{"compound": "BaCa2V2O8", "space_group": "R-3", "method": "r2SCAN shifted to the HSE06 gap", "refractive index for 589 nm light polarised normal to the c axis": 2.01, "refractive index along the c axis at 589 nm": 2.04}
{"compound": "Ba₂OIF", "space_group": "Cmme", "method": "r2SCAN+rVV10 shifted to the HSE06 gap", "refractive index for 589 nm light polarised parallel to the a-axis": 1.93, "refractive index along the b axis at 589 nm": 1.87, "refractive index along the c axis at 589 nm": 1.91}
{"compound": "Li₂EuScF₈", "space_group": "I-4", "method": "r2SCAN shifted to the HSE06 gap", "refractive index for 589 nm light polarised normal to the c axis": 1.47, "refractive index along the c axis at 589 nm": 1.48}
{"compound": "La₂Ta₂O₇F₂", "space_group": "C2/m", "method": "r2SCAN shifted to the HSE06 gap", "n (λ = 589 nm, E nearly ⊥ ab)": 1.96, "refractive index n at 6° from [100] (λ = 589 nm)": 2.01, "refractive index along the b axis at 589 nm": 2.03}
{"compound": "Cs2SnAs2S6", "space_group": "P-3m1", "method": "r2SCAN+rVV10 shifted to the HSE06 gap", "refractive index for 589 nm light polarised normal to the c axis": 2.96, "refractive index along the c axis at 589 nm": 2.27}
{"compound": "Cu₂V₂O₇", "space_group": "C2/m", "method": "r2SCAN shifted to the HSE06 gap", "refractive index n at 14° from [100] (λ = 589 nm)": 1.96, "refractive index n for 589 nm light polarised at 38° to the c axis": 2.33, "refractive index along the b axis at 589 nm": 2.36, "observed": "Cu2V2O7 (β, C2/c): refractive index = 2.055 (at 589 nm)"}
{"compound": "Ba₂GaNbO₆", "space_group": "R-3m", "method": "r2SCAN shifted to the HSE06 gap", "refractive index for 589 nm light polarised normal to the c axis": 2.11, "refractive index along the c axis at 589 nm": 2.14}
{"compound": "Li₃InBr₆", "space_group": "C2/c", "method": "r2SCAN+rVV10 shifted to the HSE06 gap", "refractive index n for 589 nm light polarised at 5° to the c axis": 1.95, "refractive index nearly perpendicular to (100) at a wavelength of 589 nm": 1.96, "refractive index along the b axis at 589 nm": 1.97}
{"compound": "C₁₃H₈CuF₃N₂Se", "space_group": "C2/m", "method": "r2SCAN+rVV10 shifted to the HSE06 gap", "refractive index n at 48° from [100] (λ = 589 nm)": 1.63, "refractive index along the b axis at 589 nm": 2.29, "refractive index n for 589 nm light polarised at 23° to the c axis": 2.32}
{"compound": "CsU2O4F5", "space_group": "Cmcm", "method": "r2SCAN shifted to the HSE06 gap+SOC", "refractive index for 589 nm light polarised parallel to the a-axis": 1.56, "refractive index along the b axis at 589 nm": 1.73, "refractive index along the c axis at 589 nm": 1.55}
{"compound": "BaGaIrO₆", "space_group": "P312", "method": "r2SCAN shifted to the HSE06 gap", "refractive index for 589 nm light polarised normal to the c axis": 2.77, "refractive index along the c axis at 589 nm": 2.63}
{"compound": "ReGaGe", "space_group": "I4mm", "method": "r2SCAN shifted to the HSE06 gap", "refractive index for 589 nm light polarised normal to the c axis": 4.73, "refractive index along the c axis at 589 nm": 5.72}
{"compound": "CeZrN2Te", "space_group": "P21/m", "method": "r2SCAN shifted to the HSE06 gap", "refractive index along the b axis at 589 nm": 3.63, "refractive index n at 9° from [100] (λ = 589 nm)": 3.63, "n (λ = 589 nm, E nearly ⊥ ab)": 4.12}
{"compound": "WMoTe₂Se₂", "space_group": "P-6m2", "method": "r2SCAN+rVV10 shifted to the HSE06 gap", "refractive index for 589 nm light polarised normal to the c axis": 4.48, "refractive index along the c axis at 589 nm": 3.65}
{"compound": "CsNaU₂O₇", "space_group": "P4/mmm", "method": "r2SCAN shifted to the HSE06 gap+SOC", "refractive index for 589 nm light polarised normal to the c axis": 2.04, "refractive index along the c axis at 589 nm": 2.02}
{"compound": "Ag₂MnF₆", "space_group": "P4₂/mnm", "method": "r2SCAN+U shifted to the HSE06 gap", "refractive index for 589 nm light polarised normal to the c axis": 2.25, "refractive index along the c axis at 589 nm": 2.02}
{"compound": "MgHgBr2", "space_group": "R-3m", "method": "r2SCAN+rVV10 shifted to the HSE06 gap", "refractive index for 589 nm light polarised normal to the c axis": 2.28, "refractive index along the c axis at 589 nm": 1.96}
{"compound": "K₂TlSbCl₆", "space_group": "R3", "method": "r2SCAN+rVV10 shifted to the HSE06 gap", "refractive index for 589 nm light polarised normal to the c axis": 2.00, "refractive index along the c axis at 589 nm": 1.97}
{"compound": "ZnCoPdO₄", "space_group": "Imma", "method": "r2SCAN+U shifted to the HSE06 gap", "refractive index for 589 nm light polarised parallel to the a-axis": 2.70, "refractive index along the b axis at 589 nm": 2.64, "refractive index along the c axis at 589 nm": 2.82}
{"compound": "BaZnMoF₇", "space_group": "P2₁/c", "method": "r2SCAN+U shifted to the HSE06 gap", "refractive index n at 38° from [100] (λ = 589 nm)": 1.61, "refractive index along the b axis at 589 nm": 1.62, "refractive index n for 589 nm light polarised at 41° to the c axis": 1.63}
{"compound": "BaSrZn₂O₂Te₂", "space_group": "P3m1", "method": "r2SCAN shifted to the HSE06 gap", "refractive index for 589 nm light polarised normal to the c axis": 2.57, "refractive index along the c axis at 589 nm": 2.28}
{"compound": "BaMoOF4", "space_group": "Pbcm", "method": "r2SCAN+U shifted to the HSE06 gap", "refractive index for 589 nm light polarised parallel to the a-axis": 1.69, "refractive index along the b axis at 589 nm": 2.34, "refractive index along the c axis at 589 nm": 1.93}
{"compound": "CsGdSe₂", "space_group": "R-3m", "method": "r2SCAN+rVV10 shifted to the HSE06 gap", "refractive index for 589 nm light polarised normal to the c axis": 2.49, "refractive index along the c axis at 589 nm": 2.37}
{"compound": "CsTl₂LaBr₆", "space_group": "R3", "method": "r2SCAN+rVV10 shifted to the HSE06 gap", "refractive index for 589 nm light polarised normal to the c axis": 1.89, "refractive index along the c axis at 589 nm": 1.86}